{"formula": "OH-covered bixbyite In2O3(111), bridging OH site density 3.4 per nm²", "case": "reaction O-H* + MoO2Cl2 → O-MoO2Cl* + HCl (first ligand exchange), 1.78 nm² simulation cell", "xc": "RPBE//r2SCAN+rVV10", "remark": "r2SCAN+rVV10 missed its lab check on barriers; a more strongly bound state lies off this path", "ΔE‡ (from the adsorbed state) [eV]": 0.73, "overall activation energy, largest rise from any state to a later one, with desorption included [eV]": 0.73}